Calculated properties

Y4O4S3 [Amm2] by r2SCAN -> bulk elastic modulus 102 GPa
ReIr2 [P63/mmc] by Meep, on r²SCAN+rVV10 -> wire-grid polarisation extinction ratio for 365 nm light 41.2 dB, transmission of the wire grid at 365 nm 68 %
Ba2Ge2Te5 [Pna21] by r²SCAN+rVV10 -> calculated density 5.69 g/cm³, energy above the lowest-energy combination of other phases -30 meV/atom, cohesion energy 3.82 eV atom⁻¹ [experimental value: density 5.746 g/cm³ (orthorhombic, X-ray density)]
Ba4SrZnW2O12 [R-3] by r²SCAN+U -> volume per atom 14.8 Å^3/atom